Computed values

Q: What does HSE06 on r²SCAN geometries give for a Zn atom (bonded to 4 O; to 5 O without the defect; 3.96 Å from the defect) at an O vacancy holding one H (charge +1; as H on metal; the missing O was bonded to 1 In and 2 Ga; nearest metals Ga at 1.5 Å, Ga at 2.0 Å, In at 2.5 Å, In at 3.2 Å and Ga at 3.6 Å) in amorphous InGaZnO4 (cooled at 3 K/ps) (remark: such values missed their lab check; a learned potential made the glass; includes a lasting rearrangement of the glass)?
A: The C_Q (e²qQ/h) of ⁶⁷Zn is -27.2 MHz.